Compound, Symmetry, System, Functional, Remark, Energy of substitution [eV]
Cs4AuHCl2, P2/m, "S substituting for Cl (site 1 of 2), 1 in 8", DFT-HSE06, -, 3.22
trigonal Pd2AuSe3, No. 164, "copper on the gold site (Cu_Au), sublattice concentration 1/6", r²SCAN+SOC, doubtful: it includes the strain energy of another functional's geometry, 0.24
B2 PdAl, -, "magnesium on the palladium site (Mg_Pd), sublattice concentration 1/16", DFT-PBEsol, -, 1.91
hexagonal K2Mo3As3, No. 187, "phosphorus on the arsenic site (P_As) (site 1 of 2), sublattice concentration 1/12", DFT-HSE06, doubtful: it includes the strain energy of another functional's geometry, -0.14